Computed values

crystal & symmetry & theory & remark & enthalpy of formation [eV per atom] \\
\hline
InAlBP$_{3}$ & Cm & DFT (PBEsol) & - & -0.22 \\
Au$_{2}$MnGeS$_{4}$ & I$\bar{4}$ & r2SCAN+rVV10 & - & -0.39 \\
Nb3Mo3AlSn & R3 & r2SCAN meta-GGA & - & -0.21 \\
CrVO4-type InPO$_{4}$ & Cmcm & r2SCAN meta-GGA & - & -2.20 \\
ordered Zr$_{0.75}$Ti$_{0.25}$F$_{2}$ & R3m & rVV10 & - & -2.97 \\
Pb5C2Ge2Sn & R3m & DFT (PBEsol) & - & 0.83 \\
LuSeO3F & P21/m & SevenNet-l3i5 (machine-learned potential) & - & -2.45 \\
L10 MnRh & - & RPA@PBEsol & doubtful: it includes the strain energy of another functional's geometry & -0.33 \\
ordered Mg$_{0.25}$Cd$_{0.25}$Hg$_{0.5}$S & Pm & PET-MAD-S 1.6 (machine-learned potential) & - & -0.73 \\
Fe4HfSi3 & P4/mmm & r2SCAN-L & - & -0.36 \\
Au3InAl2 & P4/mmm & DFT (PBEsol) & - & -0.24 \\
YAgOS & R$\bar{3}$m & DFT (PBEsol) & - & -2.01 \\
ScTlSe$_{2}$ & P6$_{3}$/mmc & PET-OMAD-S (machine-learned potential) & - & -1.25 \\
Pb3Ge5 & Pmm2 & SCAN & doubtful: it includes the strain energy of another functional's geometry & 0.15 \\
WHf$_{3}$S$_{8}$ & P$\bar{6}$m2 & rVV10 & - & -1.27 \\
Zr3Ga & Pm-3n & r2SCAN meta-GGA & - & -0.33 \\
CaSi$_{2}$Al$_{2}$ & P4/nmm & BEEF-vdW & - & -0.15 \\
K$_{4}$HCl$_{2}$Br & P2/m & vdW-DF-cx & - & -1.82 \\
ordered Al$_{0.5}$In$_{1.5}$SnS & C2 & HSE06 hybrid DFT & - & -0.29 \\
Zn$_{2}$CdS$_{2}$Se & Cmc2$_{1}$ & DFT (PBEsol) & - & -0.72 \\
Lu$_{2}$Zr$_{2}$Ag & I4/mmm & r2SCAN meta-GGA & - & -0.08 \\
Ta$_{2}$VN$_{3}$ & Amm2 & optB86b-vdW & - & -1.32 \\
Rh$_{4}$SiP & R$\bar{3}$m & PET-OMat-S (machine-learned potential) & - & -0.75 \\
NbRh3Ge2 & P4/mmm & LAK & doubtful: it includes the strain energy of another functional's geometry & -0.33 \\